Calculations on Ta3CP2 [R32] with revPBE (remark: doubtful) yield a DOS within ~0.4 eV of EF of 0.551 states/eV per atom.
With r2SCAN, we obtain for Al(Ni) (next to 6 Co, 4 Fe and 2 Ni) in Fe2Co3Ni3 [Fmmm] (16.7% Al) a DOS within ~0.4 eV of EF of 0.672 states/eV per atom, a near-EF spin polarization of -56.19 %, a net spin magnetic moment per cell of 23.99 μ_B and a largest local spin magnetic moment μ_spin of 2.916 μ_B.
With AM05, we obtain for Pt2Ni2Cd3Sn3 [Pm] a DOS within ~0.4 eV of EF of 0.349 states/eV per atom.
With LDA, we obtain for MoVS2Se2 [P3m1] a DOS within ~0.4 eV of EF of 0.332 states/eV per atom, a near-EF spin polarization of -15.21 % and a largest local spin magnetic moment μ_spin of 0.803 μ_B.
Calculations on Cd4Te3Se [Pm-3m] with PBEsol (remark: doubtful) yield a DOS within ~0.4 eV of EF of 0.325 states/eV per atom.
Calculations on V2CoNi3Sn2 [Pn-3m] with AM05 yield a DOS within ~0.4 eV of EF of 1.335 states/eV per atom, a near-EF spin polarization of 17.05 % and a largest local spin magnetic moment μ_spin of 0.558 μ_B.
Calculations on H(i)^0 in Mo6InAs [Pm-3] (32-atom cell) with optB88-vdW yield a DOS within ~0.4 eV of EF of 0.548 states/eV per atom.
Calculations on O(C) in Fe4C [Pm-3m] (25% O) with LDA (remark: doubtful) yield a DOS within ~0.4 eV of EF of 1.307 states/eV per atom, a near-EF spin polarization of 20.60 % and a net spin magnetic moment per cell of 22.84 μ_B.
Calculations on V(Ti)^0 in HfTi2N3 [I4/mmm] (30-atom cell) with PBEsol yield a DOS within ~0.4 eV of EF of 0.287 states/eV per atom.
Calculations on ZrN [Cmcm] (under +2.25% of biaxial strain in the (10-10) plane) with LAK yield a DOS within ~0.4 eV of EF of 0.285 states/eV per atom.
With LDA, we obtain for Heusler Ni2MnSn [Fm-3m] a DOS within ~0.4 eV of EF of 0.673 states/eV per atom, a near-EF spin polarization of -25.23 % and a largest local spin magnetic moment μ_spin of 3.254 μ_B.
With revTPSS, we obtain for O(C) (next to 2 Hf and 4 Zr) in HfZrC2 [P4/mmm] (6.25% O) a DOS within ~0.4 eV of EF of 0.175 states/eV per atom.